DFT results

Q: What does r2SCAN give for In2Au (Fm-3m)?
A: The CIELAB lightness L* is 88, the CIELAB red-green coordinate a* is -5, the CIELAB b* is -6 and the CIELAB chroma is 8.

Q: What does r2SCAN give for VRhZn (P4/nmm)?
A: The CIELAB lightness L* is 82, the CIELAB red-green coordinate a* is 1, the CIELAB b* is 1 and the CIELAB chroma is 1.